Simulation summary

We ran HSE06@PBE on a neutral Hf vacancy (next to 4 S and 2 Se) in a sheet of HfSSe (27-atom cell) (remark: doubtful) and found that its electron affinity χ is 4.33 eV.